Computed values

[r2SCAN meta-GGA] Nb₂PTi in Cmcm, No. 63: lightness (L*) = 79, CIELAB red-green coordinate a* = -1, CIELAB yellow-blue coordinate b* = 3, C*_ab = 3
[r2SCAN meta-GGA] LaMg₁₄Y in Amm2, No. 38: bulk resistivity times mean free path along the axis where the product is largest = 30.8 ×10⁻¹⁶ Ω m²
[r2SCAN meta-GGA] Nb3C2 in R-3c: average interband ε₂ between 800 and 2500 nm = 30
[r2SCAN meta-GGA] CuLa₄Pd₃ in Pmm2, No. 25: real permittivity ε′ at 633 nm = -1.9, imaginary dielectric function ε_2(633 nm) = 15
[r2SCAN+rVV10] niobium disulfide in R-3m, No. 166: lightness (L*) = 64, CIELAB red-green coordinate a* = 9, CIELAB yellow-blue coordinate b* = 24, C*_ab = 25
[r2SCAN+rVV10] NpRb₂S₆Tm₂ in C2/m, No. 12: nearest-neighbour Np–S distance = 2.70 angstrom, nearest-neighbour Tm–S distance = 2.70 angstrom, nearest-neighbour Rb–S distance = 3.32 angstrom
[r2SCAN meta-GGA] LaPdZn₃ in Cmcm, No. 63: computed energy band gap = 0.00 eV
[HSE06 hybrid DFT] CoCrMg₃₀O₃₂ in P4/mmm, No. 123: size of the largest magnetic moment inside any chromium atomic sphere = 2.46 μB, size of the largest magnetic moment inside any cobalt atomic sphere = 1.86 μB
[r2SCAN meta-GGA] CrSn₃V₁₂ in Pmmm, No. 47: bulk modulus = 128 GPa
[r2SCAN+U] CrCsO₇V₂ in P2/c, No. 13: c-axis hole effective mass = 8.2 mₑ, m_h* along b = 9.7 mₑ
[r2SCAN meta-GGA] Mg₄O₉Sb₂ in P-3c1, No. 165: rate of change of the band gap with pressure = 41.6 meV/GPa, computed dE_g/d ln V = -6.49 eV, computed change in the smallest direct energy gap per unit volumetric strain = -6.51 eV, inverse volume compressibility = 156 GPa
[r2SCAN meta-GGA] GeLiNbOs in F-43m, No. 216: average Bader volume of Li = 3.0 Å³, average Bader volume of Nb = 14.6 Å³, average Bader volume of Os = 22.4 Å³, average Bader volume of Ge = 17.2 Å³